DFT results

HSE06 gives wurtzite indium nitride(10-10) (9.2 Å thick layer) a calculated energy gap of 1.0 eV. When bulk InN (P63mc) is measured, the band gap is 0.7 eV (300 K, direct).